tetragonal gadolinium cobalt boride GdCo2B2 (I4/mmm)
functional: r²SCAN
small-sphere absorption in water over the 400–700 nm range: 18 μm²/μm³
small-sphere absorption in water over the 700–1350 nm range: 6.3 μm²/μm³

orthorhombic aluminum iridium oxide AlIrO4 (Cmmm)
functional: r²SCAN
small-sphere absorption in water over the 400–700 nm range: 15 μm²/μm³
small-sphere absorption in water over the 700–1350 nm range: 10 μm²/μm³

tetragonal yttrium platinum tin germanide Y2Pt4SnGe3 (P-4m2)
functional: r²SCAN
small-sphere absorption in water over the 400–700 nm range: 19 μm²/μm³
small-sphere absorption in water over the 700–1350 nm range: 7.0 μm²/μm³

hexagonal scandium iridium indium silicide Sc3IrIn3Si2 (P-62m)
functional: r²SCAN
small-sphere absorption in water over the 400–700 nm range: 9.4 μm²/μm³
small-sphere absorption in water over the 700–1350 nm range: 3.7 μm²/μm³

Hf2Pt9Sn (P4/mmm)
functional: r²SCAN
small-sphere absorption in water over the 400–700 nm range: 7.8 μm²/μm³
small-sphere absorption in water over the 700–1350 nm range: 2.1 μm²/μm³

cubic titanium zinc nitride Ti3ZnN (Pm-3m)
functional: r²SCAN
small-sphere absorption in water over the 400–700 nm range: 14 μm²/μm³
small-sphere absorption in water over the 700–1350 nm range: 3.9 μm²/μm³

ZrGa2 (I41/amd)
functional: r²SCAN
small-sphere absorption in water over the 400–700 nm range: 11 μm²/μm³
small-sphere absorption in water over the 700–1350 nm range: 4.9 μm²/μm³

La2YCBi (P4/mmm)
functional: r2SCAN+rVV10
small-sphere absorption in water over the 400–700 nm range: 15 μm²/μm³
small-sphere absorption in water over the 700–1350 nm range: 11 μm²/μm³